First-principles data

Cu4Ni3Co (space group P4mm) / EAM (force field) / c44 96.64 GPa / Poisson's ratio (Voigt–Reuss–Hill average) 0.290 / longitudinal sound velocity v_l (polycrystalline) 5.049 km/s / speed of sound (shear waves, polycrystal) 2.748 km/s / θ_D^el 405.4 K
ordered MgMnS1.5Te0.5 (space group R3m) / MACE-MPA-0+D3(BJ) (machine-learned potential) / c44 7.14 GPa / Poisson's ratio (Voigt–Reuss–Hill average) 0.395 / longitudinal sound velocity v_l (polycrystalline) 4.133 km/s / speed of sound (shear waves, polycrystal) 1.724 km/s / θ_D^el 200.9 K
Rh2MnY (space group P4/mmm) / PET-OMat-S (machine-learned potential) / c44 63.76 GPa / Poisson's ratio (Voigt–Reuss–Hill average) 0.306 / longitudinal sound velocity v_l (polycrystalline) 4.737 km/s / speed of sound (shear waves, polycrystal) 2.503 km/s / θ_D^el 323.7 K
LuSiO (space group R-3m) / SevenNet-0 (machine-learned potential) / c44 60.00 GPa / Poisson's ratio (Voigt–Reuss–Hill average) 0.336 / longitudinal sound velocity v_l (polycrystalline) 5.121 km/s / speed of sound (shear waves, polycrystal) 2.548 km/s / θ_D^el 337.6 K
Cd2Hg2SSe3 (space group P3m1) / PBEsol / c44 12.43 GPa / Poisson's ratio (Voigt–Reuss–Hill average) 0.376 / longitudinal sound velocity v_l (polycrystalline) 3.295 km/s / speed of sound (shear waves, polycrystal) 1.471 km/s / θ_D^el 163.2 K
Co2W (space group Fd-3m) / PBEsol / c44 184.7 GPa / maximum local spin moment 0.159 Bohr magnetons / Poisson's ratio (Voigt–Reuss–Hill average) 0.282 / longitudinal sound velocity v_l (polycrystalline) 6.103 km/s / speed of sound (shear waves, polycrystal) 3.361 km/s / θ_D^el 492.7 K
YAu4Hg2 (space group I4/mmm) / PET-OMAD-S (machine-learned potential) / c44 7.21 GPa / Poisson's ratio (Voigt–Reuss–Hill average) 0.422
Pd4FeMn3 (space group P4/mmm) / PBEsol (remark: not the ground state) / c44 97.20 GPa / Poisson's ratio (Voigt–Reuss–Hill average) 0.326 / longitudinal sound velocity v_l (polycrystalline) 5.117 km/s / speed of sound (shear waves, polycrystal) 2.602 km/s / θ_D^el 359.4 K
TaInFe2O6 (space group R3) / PET-OMat-S (machine-learned potential) / c44 46.12 GPa / Poisson's ratio (Voigt–Reuss–Hill average) 0.353 / longitudinal sound velocity v_l (polycrystalline) 5.708 km/s / speed of sound (shear waves, polycrystal) 2.719 km/s / θ_D^el 397.7 K
NiCo4Fe (space group P6/mmm) / PET-OMat-S (machine-learned potential) / c44 31.13 GPa / Poisson's ratio (Voigt–Reuss–Hill average) 0.347 / longitudinal sound velocity v_l (polycrystalline) 5.535 km/s / speed of sound (shear waves, polycrystal) 2.682 km/s / θ_D^el 401.7 K
CrAgLiO4 (space group I-4) / MACE-MPA-0 (machine-learned potential) / c44 11.98 GPa / Poisson's ratio (Voigt–Reuss–Hill average) 0.373 / longitudinal sound velocity v_l (polycrystalline) 3.532 km/s / speed of sound (shear waves, polycrystal) 1.587 km/s / θ_D^el 213.2 K
Pt4NiCd (space group P4/mmm) / MACE-MPA-0 (machine-learned potential) / c44 82.43 GPa / Poisson's ratio (Voigt–Reuss–Hill average) 0.351 / longitudinal sound velocity v_l (polycrystalline) 4.129 km/s / speed of sound (shear waves, polycrystal) 1.981 km/s / θ_D^el 266.0 K
Mg2NiGaO6 (space group R3) / SevenNet-l3i5 (machine-learned potential) / c44 40.78 GPa / Poisson's ratio (Voigt–Reuss–Hill average) 0.368 / longitudinal sound velocity v_l (polycrystalline) 6.866 km/s / speed of sound (shear waves, polycrystal) 3.136 km/s / θ_D^el 491.5 K
Ni2Co4Fe (space group R3m) / MEAM (force field) (remark: doubtful: the cell isn't fully relaxed) / c44 88.40 GPa / Poisson's ratio (Voigt–Reuss–Hill average) 0.318 / longitudinal sound velocity v_l (polycrystalline) 6.258 km/s / speed of sound (shear waves, polycrystal) 3.233 km/s / θ_D^el 482.3 K
InCo2FeN (space group P4/mmm) / r2SCAN (remark: doubtful) / c44 75.81 GPa / Poisson's ratio (Voigt–Reuss–Hill average) 0.299 / longitudinal sound velocity v_l (polycrystalline) 6.093 km/s / speed of sound (shear waves, polycrystal) 3.263 km/s / θ_D^el 481.8 K
CdBeSi2As4 (space group I-4) / MACE-MPA-0 (machine-learned potential) / c44 38.04 GPa / Poisson's ratio (Voigt–Reuss–Hill average) 0.313 / longitudinal sound velocity v_l (polycrystalline) 4.976 km/s / speed of sound (shear waves, polycrystal) 2.598 km/s / θ_D^el 308.1 K